DFT results

Crystal & Symmetry & Case & Theory & Result \\
\hline
F6 Sr1 V1 Zn1 (11-20) surface & P312 & 8.1 Å thin film & r2SCAN+rVV10 & VBM depth below vacuum 3.84 eV \\
Al1 C2 In1 V4 & P-6m2 & In-site Ga (Ga_In), 1/4 substitution & r2SCAN+SOC & electronic density of states near the Fermi level (within about 0.4 eV) 0.591 states/eV per atom \\
Mg2LaPt2 & I4/mmm & - & HSE & electronic density of states near the Fermi level (within about 0.2 eV) 0.372 states/eV per atom \\
Y8Bi3SbTe4 & R-3m & Se substituting for Te (site 1 of 2), 1 in 8 & r2SCAN+D3(BJ) & energy of substitution -0.59 eV \\